Computed values

## reaction Mo(C6H6)2* + O* → Mo(C6H6)* + cyclo[CH(O)CHCHCHCHCH]* on Mo(321)
rev-vdW-DF2 results
remark: this method missed its lab check; a much lower path may exist; only an estimate, as no saddle converged
activation energy relative to the separately adsorbed reactants: 2.02 eV

## cyclo[C(CH(CH<sub>2</sub>)(CH<sub>3</sub>))CHCC(CH<sub>3</sub>)(O)CHCH](ads) + O(ads) → cyclo[C(CH(CH<sub>2</sub>)<sub>2</sub>)CHCC(CH<sub>3</sub>)(O)CHCH](ads) + OH(ads) on Ru(10-15)
optB88-vdW//rev-vdW-DF2 results
remark: the same calculation in rev-vdW-DF2 missed its lab check
activation energy relative to the separately adsorbed reactants: 1.91 eV